DFT results

## In₅GeS₄ [I4/m, no. 87]
SevenNet-l3i5 (machine-learned potential) results
frequency of the lowest Γ-point optical mode (negative values denote imaginary frequencies): 38.94 1/cm

## CoNi₂Hg [P4/mmm, no. 123]
DFT (PBEsol) results
frequency of the lowest Γ-point optical mode (negative values denote imaginary frequencies): 88.90 1/cm

## FePt₂Pd₆ [C2/m, no. 12]
MACE-MPA-0 (machine-learned potential) results
frequency of the lowest Γ-point optical mode (negative values denote imaginary frequencies): 76.54 1/cm

## CaMgMo₂N₆ [P1, no. 1]
DFT (PBEsol) results
remark: doubtful: it relaxed to a cell whose proportions differ from the given one's by over 8%
frequency of the lowest Γ-point optical mode (negative values denote imaginary frequencies): 95.23 1/cm

## NbSiC₂ [R3m, no. 160]
PET-OMat-S (machine-learned potential) results
frequency of the lowest Γ-point optical mode (negative values denote imaginary frequencies): 148.6 1/cm

## MnFeNi₄Ga₂ [P4/mmm, no. 123]
MACE-MPA-0 (machine-learned potential) results
frequency of the lowest Γ-point optical mode (negative values denote imaginary frequencies): 138.2 1/cm

## Tm₂PdPtAs₂ [P4̄m2, no. 115]
PET-OMat-S (machine-learned potential) results
frequency of the lowest Γ-point optical mode (negative values denote imaginary frequencies): 66.84 1/cm

## naphthalene (C₁₀H₈), pressurized to 1 GPa
r²SCAN+D3(BJ) results
frequency of the lowest Γ-point optical mode (negative values denote imaginary frequencies): 72.98 1/cm

## Ta6FeBi2 [P-62m]
HSE06 hybrid DFT results
frequency of the lowest Γ-point optical mode (negative values denote imaginary frequencies): -32.73 1/cm

## CdSn₄Se₅ [I4/mmm, no. 139]
r2SCAN meta-GGA results
frequency of the lowest Γ-point optical mode (negative values denote imaginary frequencies): -53.01 1/cm

## Zn₂SbV₃O₈ [R3̄m, no. 166]
PET-OMat-S (machine-learned potential) results
remark: not the ground state
frequency of the lowest Γ-point optical mode (negative values denote imaginary frequencies): 106.5 1/cm

## IrNi₅CuAu [Immm, no. 71]
MACE-MPA-0 (machine-learned potential) results
frequency of the lowest Γ-point optical mode (negative values denote imaginary frequencies): 58.91 1/cm

## SrMgCu₄Sn₂ [R3̄m, no. 166]
SevenNet-l3i5 (machine-learned potential) results
frequency of the lowest Γ-point optical mode (negative values denote imaginary frequencies): 51.92 1/cm

## Ti₄FeAu₃ [P4/mmm, no. 123]
MACE-MPA-0 (machine-learned potential) results
frequency of the lowest Γ-point optical mode (negative values denote imaginary frequencies): 41.68 1/cm

## CrPt₅ [P4/mmm, no. 123]
DFT (PBEsol) results
frequency of the lowest Γ-point optical mode (negative values denote imaginary frequencies): 52.80 1/cm

## Ba₆MgLi [I4/mmm, no. 139]
DFT (PBEsol) results
frequency of the lowest Γ-point optical mode (negative values denote imaginary frequencies): 40.42 1/cm